{"formula": "single Mn adatom on the Cu(100) surface", "xc": "r2SCAN+rVV10", "remark": "this method missed its lab check on barriers", "lowest hopping diffusion barrier [eV]": 0.414, "barrier for replacement of a surface-layer atom by the adatom (exchange process) [eV]": 1.008}
{"formula": "outdiffusion of atomic hydrogen at the aluminum/scandium-terminated Al₃Sc(111) surface", "case": "most weakly bound atom of a 10.3 atoms/nm² H adlayer (9 per cell), the rest remaining adsorbed, from its most stable site at a depth of 2.15–4.3 Å to its most stable subsurface site within 2.15 Å of the surface", "xc": "RPBE on rescaled rev-vdW-DF2 geometries", "remark": "not checked against measurements", "overall classical barrier height (ZPE excluded) [eV]": 0.06}
{"formula": "wurtzite GaN (0001) slab model (space group P63mc, 3 cation layers, no substrate)", "case": "bare, faces named by its polarization as cut", "xc": "r2SCAN+rVV10", "remark": "not checked against measurements; the film left that phase as it relaxed, and what it became depends on the search; the k-mesh can miss a band edge", "ionization potential of the positively poled surface [eV]": 5.60, "ionisation potential at the negatively polarised face [eV]": 5.59, "electron affinity (positive polarization face) [eV]": 2.78, "E_ea (negatively polarised face) [eV]": 2.78, "calculated energy gap (counting any surface states) [eV]": 2.81}
{"formula": "gas-phase reaction Ga(OMe)3 + H2O → Ga(OH)(OMe)2 + MeOH", "xc": "transition-state theory on PBE0-D3(BJ)", "remark": "not checked against measurements; the saddle lies below the separated products; the reactants first form a complex; the barrier from the reactants' complex may be much higher", "log10 of the reaction frequency per molecule (s⁻¹) in 100 Pa of co-reactant at 200 °C": 6.5, "log10 of the reaction frequency per molecule (s⁻¹) in 100 Pa of co-reactant at 300 °C": 5.8, "log10 of the reaction frequency per molecule (s⁻¹) in 100 Pa of co-reactant at 400 °C": 5.3}
{"formula": "HBr adsorbed on bare bixbyite Y2O3(111)", "case": "coverage 0.52 per nm², intact", "xc": "ωB97M-V//r2SCAN+rVV10", "remark": "not checked against measurements; at best metastable, as a reacted form is lower in r2SCAN+rVV10", "electronic adsorption energy ΔE_ads, exothermic negative [eV]": -0.52}
{"formula": "t-HfO₂ (001) slab in vacuum (P42/nmc, 7 cation layers)", "case": "indexed with a = 3.6 Å, b = 3.6 Å, c = 5.2 Å, no adsorbates", "xc": "HSE06 on r2SCAN+rVV10 geometries", "remark": "not checked against measurements; the k-mesh can miss a band edge", "E_vac − E_VBM averaged over both surfaces [eV]": 8.41, "E_vac − E_CBM averaged over both faces [eV]": 3.05, "calculated energy gap (counting any surface states) [eV]": 5.36}
{"formula": "gas-phase ion-pair formation e⁻ + Mo(EtCp)2H2 → Mo(EtCp)H2⁺ (rearranged) + EtCp⁻ + e⁻", "xc": "B2GP-PLYP-D3(BJ)//ωB97X-D3(BJ)", "remark": "not checked against measurements", "minimum energy thermochemically required for the reaction at 0 K [eV]": 10.11}
{"formula": "Si-O bond breaking by H₃PO₄(aq) in a cluster model of HSQ (SiH₃-OSiH₃)", "case": "microsolvated by 3 additional H2O, c(etchant) = 1 mol/L, direct path without an adduct", "xc": "ωB97M-V/SMD//B3LYP-D4", "remark": "this method missed its lab check", "ΔE_el(separated reactants → reactant complex) [kJ/mol]": -25.5, "electronic energy of the transition state relative to the separated reactants (Si-O forms, Si-O breaks and 3 H transfers) [kJ/mol]": 8.9, "electronic energy of the post-reaction complex with respect to the separated reactants [kJ/mol]": -29.1}
{"formula": "pristine W(110)", "case": "reaction [C5H13O2Si]* + Ru(tmm)(CO)3 → [C5H13O2Si]Ru(tmm)(CO)2* + CO (Ru(tmm)(CO)3 = tricarbonyl(trimethylenemethane)ruthenium) at a full inhibitor layer of trimethoxy(propyl)silane (bound by Si(nPr)(OMe)3 → SiC5H13O2* + CH2O* + ½ H2; 2.0 per nm²), 1.48 nm² supercell, gas pressure 10 Pa", "xc": "transition-state theory on r2SCAN+rVV10", "remark": "not checked against measurements; an unconfirmed saddle; the separated products may be too high; with estimated vibrations", "common logarithm of the net per-site reaction rate in s⁻¹ at 150 °C, competition from other reactions ignored": -19.1, "common logarithm of the net per-site reaction rate in s⁻¹ at 250 °C, competition from other reactions ignored": -15.4, "common logarithm of the net per-site reaction rate in s⁻¹ at 350 °C, competition from other reactions ignored": -13.0}
{"formula": "α-quartz SiO2", "sg": "P3221", "case": "Al on Si's site next to a vacancy of O, charge +1, atom: Al with 3 O at 1.65 to 1.68 Å, part of the defect", "xc": "r2SCAN ΔSCF", "remark": "such values missed their lab check, which had only other elements", "final-state screening term in ΔE_B(Al 2p) relative to Al_Si(q = -1) [eV]": 0.15}
{"formula": "otherwise H-covered Ge(110)", "case": "band of the umbrella of SiH3 bonded to Si (one mode per cell) at the reacting site after the step Si2H6(g) → Si2H5* + H* (at two bonded surface atoms (bare Ge and bare Ge)), 1.4 nm² cell", "xc": "rev-vdW-DF2", "remark": "the product may have lower forms", "ω_harm [cm^-1]": 834}
{"formula": "reaction Ni(EtCp)* + O* → Ni(cyclo[C(CHCH3)CHCHCHCH])* + OH* on Ni(111)", "xc": "harmonic transition-state theory on optB88-vdW//rev-vdW-DF2", "remark": "the same calculation in rev-vdW-DF2 missed its lab check on barriers; the barrier may be too low, as DFT didn't follow the whole path", "log10 of the forward rate coefficient in s⁻¹ per surface site at 200 °C, for unit coverages of the reactants": 5.0, "log10 of the forward rate coefficient in s⁻¹ per surface site at 300 °C, for unit coverages of the reactants": 6.4, "log10 of the forward rate coefficient in s⁻¹ per surface site at 400 °C, for unit coverages of the reactants": 7.4, "log10 of the reverse rate constant in s⁻¹ at 300 °C, per site at unit coverages": 8.5}
{"formula": "gaseous NiCl2(NHMe2)⁺", "case": "quartet, in loosely held pieces, cation of: dichloro(dimethylamine)nickel", "xc": "ωB97X-D3(BJ)", "remark": "a ground state's spin is unsure", "closest Ni-Cl distance [Å]": 2.072, "distance between Ni and N [Å]": 3.568}
{"formula": "Σ9 (111)/(-1-15)[1-10] asymmetric tilt grain boundary in rock-salt HfN", "xc": "RPBE", "remark": "not checked against measurements; a lower structure may exist", "ideal work of separation [J m⁻²]": 2.41}
{"formula": "the gas-phase reaction SbH2(OSiMe3) → SbH + SiMe3(OH)", "xc": "transition-state theory on CCSD(T)//PBE0-D3(BJ)", "remark": "not checked against measurements; the products need a change of spin", "log10 of the HPL rate constant k∞ in s⁻¹ at 200 °C": -9.2, "log10 of the HPL rate constant k∞ in s⁻¹ at 300 °C": -5.3, "log10 of the HPL rate constant k∞ in s⁻¹ at 400 °C": -2.5}
{"formula": "vertical heterostructure of one SnSe₂ monolayer on one polar α-In₂Se₃-type Ga₂Se₃ monolayer", "case": "1×1 overlayer on a 1×1 polar substrate strained to fit, tetrahedral side up, substrate P↑ (toward SnSe₂)", "xc": "rev-vdW-DF2", "remark": "not checked against measurements; rough, as the gap is nearly or fully closed", "VBM relative to the vacuum level above [eV]": -5.470, "energy of the conduction band bottom with the top-side vacuum level set to zero [eV]": -5.460}
{"formula": "the reaction N(CH3)3* → CH3N(CH2)CH3* + H* on Al-terminated Al3Ti(110)", "xc": "harmonic transition-state theory on RPBE//rev-vdW-DF2", "remark": "a lower minimum than the products' lies just after the saddle", "log10 of the reverse rate constant in s⁻¹ at 300 °C, per site at unit coverages": 2.9}
{"formula": "initially bare Si0.5Ge0.5(100), with buckled dimers (p(2×2)), after adsorbing 0.8 HCl per nm²", "case": "removal of one surface atom as GeH(g), lateral cell area of 1.23 nm²", "xc": "HSE06//r2SCAN+rVV10", "remark": "not checked against measurements; an upper bound; one random arrangement of the alloy", "E_removal (easiest site found, any ligands from the surface) [eV]": 5.79}
{"formula": "diffusion of the Mo self-interstitial along the (211) twin boundary in C11b MoSi2", "xc": "RPBE", "remark": "not checked against measurements; the defect's lowest form includes an antisite, and might come apart; may depend on the cell's width", "barrier height for diffusive migration along [12̄0] [eV]": 2.26, "barrier height for diffusive migration along [215̄] [eV]": 2.26, "lowest activation energy for migration along the boundary minus that in the bulk [eV]": 1.01, "migration barrier in the easiest direction minus the bulk's, plus the segregation energy [eV]": -3.90}
{"formula": "amorphous 1:3:2 indium-gallium-zinc oxide", "case": "Zn atom (bonded to 4 O at 1.95 to 2.15 Å), no defects, quench #7", "xc": "r2SCAN with semicore states", "remark": "such values missed their lab check; a learned potential made the glass", "zinc-67 quadrupolar coupling C_Q [MHz]": 22.5}
{"formula": "the gas-phase reaction V(NH2)4 → V(NH2)3 + NH2", "xc": "PBE0-D3(BJ)", "remark": "not checked against measurements", "bond dissociation enthalpy at 298 K [kJ/mol]": 312.8, "reaction entropy at 298 K and 1 bar [J/(mol K)]": 186}
{"formula": "amorphous 1:1:4 indium-gallium-zinc oxide", "case": "In atom (neighbours O at 2.08, 2.13, 2.15, 2.17 and 2.32 Å; nearest metal Ga at 3.02 Å; 3.09 Å from the defect) at an O vacancy (charge +1; the missing O was bonded to 2 In and 2 Zn; nearest metals In at 1.7 Å, Zn at 2.0 Å, Zn at 2.3 Å, Ga at 3.0 Å and In at 3.1 Å)", "xc": "DFT (r2SCAN)", "remark": "not checked against measurements; a learned potential made the glass; this method's Ga and In couplings were 30 to 70% too small in two measured radicals; the isotropic part lacks core polarization; this form is never the stable one in HSE06", "isotropic hyperfine constant A_iso of ¹¹⁵In [MHz]": 53.0, "principal value of A(¹¹⁵In) with the smallest magnitude [MHz]": 52.1, "middle eigenvalue of the In-115 hyperfine matrix (ordered by magnitude) [MHz]": 53.5, "largest-magnitude eigenvalue of the In-115 hyperfine matrix [MHz]": 53.5}
{"formula": "HF-assisted hydrolysis of the Si-Cl bond of SiH(SiH₃)₂-Cl (cluster model of halogen-etched Si) in water", "case": "extra explicit waters: 3, etchant: 1 M, mechanism: associative", "xc": "r2SCAN-D4/SMD//B3LYP-D4", "remark": "this method missed its lab check", "ΔG of the reactant complex vs. separated reactants (25 °C) [kJ/mol]": 32.7, "Gibbs free energy change for forming the intermediate adduct from the separated reactants at 25 °C [kJ/mol]": 32.3, "ΔG‡ of TS2 (Si–Cl scission with 3 H transfers, 25 °C) measured from the separated reactants [kJ/mol]": 26.5, "product-complex free energy at 25 °C, referenced to the free reactants [kJ/mol]": 8.9}
{"formula": "splitting by F⁻, with water as the solvent, of the Nb–N bond in the NbO(OH)₂-NHNbO(OH)₂ cluster used to model the oxidised surface of a nitride of niobium", "case": "3 additional explicit waters, etchant concentration 1 mol/L, via initial coordination of the entering group to the metal", "xc": "LC-ωPBE-D3(BJ)/SMD//B3LYP-D4", "remark": "this method missed its lab check; the vibrations don't confirm a saddle; includes the metal's uptake of water; the metal may hold too few waters; forms with a further bridge, which can be much lower, were left out", "free energy of the second transition state (Nb–N bond breaking) relative to the isolated reactants at 25 °C [kJ/mol]": -41.3}